Pb2HfTiO6 in P4mm
functional: DFT-PBEsol
lowest optical phonon at the zone centre (negative if imaginary): 38.59 cm⁻¹
mean electronic relative permittivity: 6.560
long-wavelength refractive index (mean over directions): 2.561
birefringence (extraordinary less ordinary index): -0.083

cubic zirconia in No. 225
functional: PET-MAD-S 1.6 (machine-learned potential)
lowest optical phonon at the zone centre (negative if imaginary): 245.5 cm⁻¹

YNi2Si2 in No. 139, same cell size and shape as YPd2Si2
functional: DFT-PBEsol
lowest optical phonon at the zone centre (negative if imaginary): 107.4 cm⁻¹

LaHfNO2 in No. 51
functional: SevenNet-l3i5 (machine-learned potential)
lowest optical phonon at the zone centre (negative if imaginary): -207.8 cm⁻¹

Ge5S2Te3 in No. 139
functional: PET-MAD-S 1.6 (machine-learned potential)
lowest optical phonon at the zone centre (negative if imaginary): -148.0 cm⁻¹

Ge3Si5 in No. 38, (001) biaxial strain, ε∥ = +4.5%, ε⊥ = 0
functional: GFN1-xTB (tight binding)
lowest optical phonon at the zone centre (negative if imaginary): 73.11 cm⁻¹

Ag3Al in No. 225
functional: DFT (LDA)
lowest optical phonon at the zone centre (negative if imaginary): 121.0 cm⁻¹

cubic strontium fluoride in No. 225, -1% isotropic strain within the (110) plane
functional: PBE+D3(BJ)+SOC
lowest optical phonon at the zone centre (negative if imaginary): 234.3 cm⁻¹

Mg2PdZn in No. 123
functional: DFT-PBEsol
lowest optical phonon at the zone centre (negative if imaginary): 98.44 cm⁻¹

TiSiN2O in No. 9, (001) biaxial strain, ε∥ = +2.4%, ε⊥ = 0
functional: DFT-PBEsol
lowest optical phonon at the zone centre (negative if imaginary): 161.1 cm⁻¹

Ba2OBr2 in No. 72, same cell size and shape as Ba2OI2
functional: DFT-r2SCAN
lowest optical phonon at the zone centre (negative if imaginary): 24.80 cm⁻¹

scheelite-type potassium pertechnetate
functional: MACE-MPA-0 (machine-learned potential)
lowest optical phonon at the zone centre (negative if imaginary): 78.32 cm⁻¹

epsilon-GaTe in P-6m2
functional: PBE+D3(BJ)
lowest optical phonon at the zone centre (negative if imaginary): 20.59 cm⁻¹

Ca2ZrTiO6 in I4/m
functional: rigid-ion Morse (force field)
lowest optical phonon at the zone centre (negative if imaginary): -138.5 cm⁻¹

Cu5ClBr4 in I4/mmm
functional: DFT-PBE
lowest optical phonon at the zone centre (negative if imaginary): -75.08 cm⁻¹

BAlN2 in No. 156
functional: DFT-PBEsol
lowest optical phonon at the zone centre (negative if imaginary): 301.4 cm⁻¹
mean electronic relative permittivity: 4.941
long-wavelength refractive index (mean over directions): 2.223
birefringence (extraordinary less ordinary index): 0.005

AuAgCd2Pb2 in No. 22
functional: AM05
lowest optical phonon at the zone centre (negative if imaginary): 44.54 cm⁻¹

Mg3SSeTe in No. 156
functional: DFT-PBE
lowest optical phonon at the zone centre (negative if imaginary): 40.46 cm⁻¹
mean electronic relative permittivity: 4.848
long-wavelength refractive index (mean over directions): 2.202

BN, sheet, +1.5% biaxial strain in its plane
functional: GFN1-xTB (tight binding)
lowest optical phonon at the zone centre (negative if imaginary): 707.1 cm⁻¹

Co9Rh in No. 38
functional: PET-OMat-S (machine-learned potential)
lowest optical phonon at the zone centre (negative if imaginary): 130.8 cm⁻¹

lanthanum phosphate (LaPO4) in No. 63
functional: SevenNet-l3i5 (machine-learned potential)
lowest optical phonon at the zone centre (negative if imaginary): -592.4 cm⁻¹

bismuth tellurobromide (BiTeBr) in No. 186
functional: r2SCAN+D3(BJ)
lowest optical phonon at the zone centre (negative if imaginary): 17.73 cm⁻¹

ScTaC2 in No. 166, (0001) biaxial strain, ε∥ = +1.6%, ε⊥ = 0
functional: PET-OMAD-S (machine-learned potential)
lowest optical phonon at the zone centre (negative if imaginary): 178.1 cm⁻¹

Si3C in No. 160, -3% uniaxial deformation along [0001], cell otherwise fixed
functional: Tersoff (force field)
lowest optical phonon at the zone centre (negative if imaginary): 227.6 cm⁻¹